Computed values

formula  symmetry  system  method  remark  result
Zr4In2BO  P-3m1  under 8 GPa pressure  LDA  -  density of states at the Fermi level 0.459 states/eV per atom
Ta2MoHg  Fm-3m  under 8 GPa pressure  LDA  doubtful  density of states at the Fermi level 0.295 states/eV per atom; mean Fermi velocity 2.524 10⁵ m/s
Mn3Pt  P63/mmc  +1.5% uniaxial strain along [1-100]  r2SCAN  doubtful  density of states at the Fermi level 0.441 states/eV per atom
RbYCr2O6  P4/mmm  -  PBEsol  -  density of states at the Fermi level 0.367 states/eV per atom; spin polarisation near the Fermi level 100 %; largest spin moment on one atom 1.938 μB
BaSrTa2O6  Amm2  at 4 GPa  r2SCAN  doubtful  density of states at the Fermi level 0.241 states/eV per atom
ditantalum silicide  I4/mcm  +2% biaxial strain parallel to (100)  r2SCAN  -  density of states at the Fermi level 0.462 states/eV per atom; energy relative to the unstrained cell 13.74 meV/atom; mean in-plane stress, positive in tension 6.713 GPa
PtSi  P4/nmm  -  PBE  -  density of states at the Fermi level 0.119 states/eV per atom
PtNi3Al4  P4/mmm  +0.8% biaxial strain parallel to (001)  PBE  -  density of states at the Fermi level 0.418 states/eV per atom; mean in-plane stress, positive in tension 0.613 GPa
WMo3N4  P-6m2  -  PBEsol  -  density of states at the Fermi level 0.340 states/eV per atom; shear modulus (Hill average) 239.2 GPa; Young's modulus (Hill average) 594.4 GPa; elastic constant C11 668.3 GPa; elastic constant C12 224.6 GPa; elastic constant C13 220.8 GPa
α-tantalum hemicarbide  -  +2.4% biaxial strain in (0001), no Poisson relaxation  r2SCAN  -  density of states at the Fermi level 0.238 states/eV per atom; mean Fermi velocity 4.637 10⁵ m/s
nitinol  P4/nmm  +3% biaxial strain in (001), no Poisson relaxation  LDA  -  density of states at the Fermi level 1.341 states/eV per atom; mean Fermi velocity 2.001 10⁵ m/s; energy relative to the unstrained cell 25.86 meV/atom; mean in-plane stress, positive in tension 9.976 GPa
ordered AuBr0.5I0.5  Amm2  -  PBE+D3(BJ)  -  density of states at the Fermi level 0.082 states/eV per atom; shear modulus (Hill average) 9.00 GPa; Young's modulus (Hill average) 24.05 GPa; Poisson's ratio (Hill average) 0.336
YNbC2  R-3m  -  r2SCAN  -  density of states at the Fermi level 0.151 states/eV per atom; mean Fermi velocity 5.493 10⁵ m/s
TlInAsBr  Fmmm  -  rVV10  -  density of states at the Fermi level 0.231 states/eV per atom
Sn2GeTe3S2Se  P3m1  in the Sn2PtTe3S2Se lattice  r2SCAN+rVV10  -  density of states at the Fermi level 0.391 states/eV per atom
hexagonal close-packed platinum  -  -  r2SCAN  doubtful  density of states at the Fermi level 1.408 states/eV per atom; energy relative to the fcc structure 54.74 meV/atom